When an isolated pair of neutral Te and Tl atoms (lowest electronic state found, relative to the separate atoms) is calculated with scalar-relativistic r²SCAN (remark: not checked against measurements; lacks spin-orbit coupling, which matters here), the interaction energy at a separation of 2 Å is 2.693 eV, the interaction energy at a separation of 2.2 Å is -0.649 eV and the interaction energy at a separation of 2.4 Å is -1.999 eV. We ran scalar-relativistic r²SCAN on a neutral Mg atom interacting with a neutral Os atom in vacuum (zero of energy at infinitely separated atoms, lowest electronic state obtained) (remark: not checked against measurements; lacks spin-orbit coupling, which matters here) and found that its interaction energy at a separation of 1.5 Å is 12.45 eV, its interaction energy at a separation of 1.6 Å is 8.068 eV, its interaction energy at a separation of 1.8 Å is 3.112 eV, its interaction energy at a separation of 2 Å is 0.368 eV, its interaction energy at a separation of 2.2 Å is -0.881 eV and its interaction energy at a separation of 2.4 Å is -1.320 eV. We ran scalar-relativistic MP2 on a neutral O atom interacting with a neutral Ne atom in vacuum (zero of energy at infinitely separated atoms, lowest electronic state obtained) (remark: not checked against measurements) and found that its interaction energy at a separation of 2.2 Å is 0.151 eV, its interaction energy at a separation of 2.4 Å is 0.055 eV and its interaction energy at a separation of 2.6 Å is 0.017 eV. We ran scalar-relativistic r²SCAN on a neutral Kr atom interacting with a neutral Ba atom in vacuum (zero of energy at infinitely separated atoms, lowest electronic state obtained) (remark: not checked against measurements) and found that its interaction energy at a separation of 2.4 Å is 2.558 eV, its interaction energy at a separation of 2.6 Å is 1.304 eV, its interaction energy at a separation of 2.8 Å is 0.678 eV, its interaction energy at a separation of 3 Å is 0.376 eV, its interaction energy at a separation of 3.25 Å is 0.209 eV and its interaction energy at a separation of 3.5 Å is 0.138 eV. When a neutral Nb atom interacting with a neutral Ag atom in vacuum (zero of energy at infinitely separated atoms, lowest electronic state obtained) is calculated with scalar-relativistic LDA (remark: not checked against measurements), the interaction energy at a separation of 0.3 Å is 11278.4 eV, the interaction energy at a separation of 0.35 Å is 7744.7 eV, the interaction energy at a separation of 0.4 Å is 5364.2 eV, the interaction energy at a separation of 0.45 Å is 3791.1 eV, the interaction energy at a separation of 0.5 Å is 2771.7 eV and the interaction energy at a separation of 0.6 Å is 1585.5 eV. We ran scalar-relativistic PBE0 on a neutral He atom interacting with a neutral S atom in vacuum (zero of energy at infinitely separated atoms, lowest electronic state obtained) (remark: not checked against measurements) and found that its interaction energy at a separation of 0.6 Å is 63.75 eV, its interaction energy at a separation of 0.7 Å is 35.70 eV, its interaction energy at a separation of 0.8 Å is 20.22 eV, its interaction energy at a separation of 0.9 Å is 11.67 eV, its interaction energy at a separation of 1 Å is 6.972 eV and its interaction energy at a separation of 1.1 Å is 4.419 eV. We ran scalar-relativistic Hartree-Fock on an isolated pair of neutral Br and Bi atoms (lowest electronic state found, relative to the separate atoms) (remark: not checked against measurements; lacks spin-orbit coupling, which matters here) and found that its interaction energy at a separation of 1.1 Å is 174.5 eV, its interaction energy at a separation of 1.2 Å is 116.5 eV, its interaction energy at a separation of 1.3 Å is 78.89 eV, its interaction energy at a separation of 1.4 Å is 53.68 eV, its interaction energy at a separation of 1.5 Å is 36.36 eV and its interaction energy at a separation of 1.6 Å is 24.33 eV. We ran scalar-relativistic r²SCAN on a neutral Tc atom interacting with a neutral Ba atom in vacuum (zero of energy at infinitely separated atoms, lowest electronic state obtained) (remark: not checked against measurements) and found that its interaction energy at a separation of 0.8 Å is 655.1 eV, its interaction energy at a separation of 0.9 Å is 415.5 eV and its interaction energy at a separation of 1 Å is 266.1 eV. We ran scalar-relativistic MP2 on a neutral Ar atom interacting with a neutral Fe atom in vacuum (zero of energy at infinitely separated atoms, lowest electronic state obtained) (remark: not checked against measurements; far from CCSD(T), as second order isn't enough) and found that its interaction energy at a separation of 1.3 Å is 19.04 eV. When an isolated pair of neutral Mn and Mo atoms (lowest electronic state found, relative to the separate atoms) is calculated with scalar-relativistic LDA (remark: not checked against measurements), the interaction energy at a separation of 1.2 Å is 27.20 eV, the interaction energy at a separation of 1.3 Å is 12.75 eV, the interaction energy at a separation of 1.4 Å is 4.375 eV, the interaction energy at a separation of 1.5 Å is -0.183 eV, the interaction energy at a separation of 1.6 Å is -2.422 eV and the interaction energy at a separation of 1.8 Å is -3.383 eV. We ran scalar-relativistic CCSD(T) on a neutral Be atom interacting with a neutral Mg atom in vacuum (zero of energy at infinitely separated atoms, lowest electronic state obtained) (remark: not checked against measurements; less sure, as one determinant describes the pair poorly) and found that its interaction energy at a separation of 1.4 Å is 7.990 eV, its interaction energy at a separation of 2.4 Å is 0.395 eV and its interaction energy at a separation of 2.6 Å is 0.177 eV. We ran scalar-relativistic MP2 on a neutral Ge atom interacting with a neutral Sb atom in vacuum (zero of energy at infinitely separated atoms, lowest electronic state obtained) (remark: not checked against measurements) and found that its interaction energy at a separation of 1.4 Å is 29.19 eV, its interaction energy at a separation of 1.5 Å is 18.23 eV, its interaction energy at a separation of 1.6 Å is 10.84 eV, its interaction energy at a separation of 1.8 Å is 2.525 eV, its interaction energy at a separation of 2 Å is -0.869 eV and its interaction energy at a separation of 2.2 Å is -2.252 eV. We ran scalar-relativistic PBE0 on an isolated pair of neutral Ga and Cd atoms (lowest electronic state found, relative to the separate atoms) (remark: not checked against measurements) and found that its interaction energy at a separation of 0.3 Å is 9211.6 eV, its interaction energy at a separation of 0.35 Å is 6162.7 eV, its interaction energy at a separation of 0.4 Å is 4314.3 eV, its interaction energy at a separation of 0.45 Å is 3103.5 eV, its interaction energy at a separation of 0.5 Å is 2209.4 eV and its interaction energy at a separation of 0.6 Å is 1181.4 eV. We ran scalar-relativistic LDA on a neutral H atom interacting with a neutral Mg atom in vacuum (zero of energy at infinitely separated atoms, lowest electronic state obtained) (remark: not checked against measurements) and found that its interaction energy at a separation of 0.05 Å is 2542.0 eV, its interaction energy at a separation of 0.07 Å is 1641.4 eV, its interaction energy at a separation of 0.1 Å is 997.6 eV, its interaction energy at a separation of 0.125 Å is 710.7 eV, its interaction energy at a separation of 0.15 Å is 527.0 eV and its interaction energy at a separation of 0.2 Å is 312.8 eV. When a neutral Sn atom interacting with a neutral Pb atom in vacuum (zero of energy at infinitely separated atoms, lowest electronic state obtained) is calculated with scalar-relativistic Hartree-Fock (remark: not checked against measurements), the interaction energy at a separation of 0.9 Å is 569.4 eV, the interaction energy at a separation of 1 Å is 365.1 eV and the interaction energy at a separation of 1.1 Å is 233.6 eV. When a neutral Si atom interacting with a neutral In atom in vacuum (zero of energy at infinitely separated atoms, lowest electronic state obtained) is calculated with scalar-relativistic PBE0 (remark: not checked against measurements), the interaction energy at a separation of 1.2 Å is 45.90 eV, the interaction energy at a separation of 1.3 Å is 30.58 eV, the interaction energy at a separation of 1.4 Å is 20.41 eV, the interaction energy at a separation of 1.5 Å is 13.45 eV, the interaction energy at a separation of 1.6 Å is 8.604 eV and the interaction energy at a separation of 1.8 Å is 2.853 eV. When a neutral S atom interacting with a neutral K atom in vacuum (zero of energy at infinitely separated atoms, lowest electronic state obtained) is calculated with scalar-relativistic LDA (remark: not checked against measurements), the interaction energy at a separation of 1.6 Å is 5.667 eV, the interaction energy at a separation of 1.8 Å is 1.244 eV, the interaction energy at a separation of 2 Å is -1.110 eV and the interaction energy at a separation of 2.2 Å is -2.276 eV. When a neutral Si atom interacting with a neutral Ga atom in vacuum (zero of energy at infinitely separated atoms, lowest electronic state obtained) is calculated with scalar-relativistic PBE0 (remark: not checked against measurements), the interaction energy at a separation of 1.1 Å is 42.66 eV, the interaction energy at a separation of 1.2 Å is 28.37 eV, the interaction energy at a separation of 1.3 Å is 18.74 eV, the interaction energy at a separation of 1.4 Å is 12.06 eV, the interaction energy at a separation of 1.5 Å is 7.391 eV and the interaction energy at a separation of 1.6 Å is 4.153 eV. When a neutral Si atom interacting with a neutral Ge atom in vacuum (zero of energy at infinitely separated atoms, lowest electronic state obtained) is calculated with scalar-relativistic CCSD(T) (remark: not checked against measurements), the interaction energy at a separation of 1.1 Å is 43.91 eV, the interaction energy at a separation of 1.2 Å is 28.73 eV, the interaction energy at a separation of 1.3 Å is 18.39 eV, the interaction energy at a separation of 1.4 Å is 11.21 eV, the interaction energy at a separation of 1.5 Å is 6.237 eV and the interaction energy at a separation of 1.6 Å is 2.859 eV. When a neutral Hf atom interacting with a neutral Bi atom in vacuum (zero of energy at infinitely separated atoms, lowest electronic state obtained) is calculated with scalar-relativistic PBE0 (remark: not checked against measurements; lacks spin-orbit coupling, which matters here), the interaction energy at a separation of 2 Å is 3.486 eV, the interaction energy at a separation of 2.2 Å is -0.489 eV and the interaction energy at a separation of 2.4 Å is -2.017 eV. We ran scalar-relativistic MP2 on a neutral Be atom interacting with a neutral K atom in vacuum (zero of energy at infinitely separated atoms, lowest electronic state obtained) (remark: not checked against measurements) and found that its interaction energy at a separation of 0.3 Å is 835.9 eV, its interaction energy at a separation of 0.35 Å is 584.7 eV, its interaction energy at a separation of 0.4 Å is 421.2 eV, its interaction energy at a separation of 0.45 Å is 313.0 eV, its interaction energy at a separation of 0.5 Å is 239.8 eV and its interaction energy at a separation of 0.6 Å is 152.6 eV. When a neutral Tc atom interacting with a neutral Lu atom in vacuum (zero of energy at infinitely separated atoms, lowest electronic state obtained) is calculated with scalar-relativistic MP2 (remark: not checked against measurements), the interaction energy at a separation of 0.4 Å is 6986.7 eV, the interaction energy at a separation of 0.45 Å is 4890.4 eV, the interaction energy at a separation of 0.5 Å is 3428.9 eV, the interaction energy at a separation of 0.6 Å is 1785.6 eV, the interaction energy at a separation of 0.7 Å is 1004.7 eV and the interaction energy at a separation of 0.8 Å is 583.1 eV. When a neutral Cl atom interacting with a neutral Mo atom in vacuum (zero of energy at infinitely separated atoms, lowest electronic state obtained) is calculated with scalar-relativistic LDA (remark: not checked against measurements), the interaction energy at a separation of 2 Å is -3.991 eV. We ran scalar-relativistic r²SCAN on an isolated pair of neutral Se and Pb atoms (lowest electronic state found, relative to the separate atoms) (remark: not checked against measurements) and found that its interaction energy at a separation of 0.35 Å is 9566.6 eV, its interaction energy at a separation of 0.4 Å is 6613.2 eV, its interaction energy at a separation of 0.45 Å is 4670.3 eV, its interaction energy at a separation of 0.5 Å is 3328.0 eV, its interaction energy at a separation of 0.6 Å is 1786.5 eV and its interaction energy at a separation of 0.7 Å is 1038.0 eV.